formula	symmetry	case	method	remark	result
Mg2Ag2TeO6	#12	n-type conduction	HSE06 + spin-orbit coupling	-	maximum PF/τ at 300 K 3.0 ×10¹⁰ W/(m K² s); maximum PF/τ at 600 K 8.4 ×10¹⁰ W/(m K² s); maximum PF/τ at 900 K 15 ×10¹⁰ W/(m K² s)
Rh4MgCu2S8	#166	-	HSE06 + spin-orbit coupling	-	intrinsic electron or hole concentration at 600 K 2.9e+16 cm^-3; intrinsic electron or hole concentration at 900 K 1.2e+18 cm^-3
CaO2	C2/c	holes	HSE06 + spin-orbit coupling	-	maximum PF/τ at 300 K 25 ×10¹⁰ W/(m K² s); maximum PF/τ at 600 K 42 ×10¹⁰ W/(m K² s); maximum PF/τ at 900 K 48 ×10¹⁰ W/(m K² s)
NiTe6O13	#148	temperature: 300 K	r2SCAN+U	-	a-axis phonon thermal conductivity κph 1.8 W/(m K); b-direction phonon thermal conductivity kph 1.8 W/(m K); κL along c 1.6 W/(m K)
AlGaCu2S4	#82	-	r2SCAN	-	highest polar longitudinal optical phonon frequency 469 cm⁻¹
Nb2FeB2	P4/mbm	-	PBEsol	-	Drude plasma frequency for carriers of each spin separately 2.4 eV; density of states at the Fermi level per spin 0.24 per eV per atom; spin-resolved e–ph coupling parameter, either spin 0.38; electron–phonon transport coupling constant λtr for carriers of either spin 0.42
SnNiSc	#189	-	r2SCAN	has imaginary modes; without LO-TO splitting	highest-frequency Γ mode without LO–TO splitting 243 cm⁻¹
TiRhSn	Cm	-	r2SCAN	-	phonon free energy at 50 K 32 meV per atom; phonon free energy at 100 K 29 meV per atom; phonon free energy at 200 K 12 meV per atom; phonon free energy at 298 K -16 meV per atom; phonon free energy at 600 K -145 meV per atom; phonon free energy at 1000 K -375 meV per atom